Compound & Case & Method & IAO net charge q(V) [e] & Intrinsic atomic orbital charge on the ammonia ligand [e] & Average H2O ligand charge (IAO) [e] & IAO atomic charge of the oxido ligand [e] & IAO partial charge of the OH ligand [e] & net atomic charge of the most positive H from IAO population analysis [e] \\
\hline
aqueous [VO(NH3)(OH)(H2O)3]⁺ & distorted octahedral, doublet & ωB97M-V/SMD//B3LYP-D4 with no outer waters & 1.41 & 0.26 & 0.15 & -0.58 & -0.52 & 0.442 \\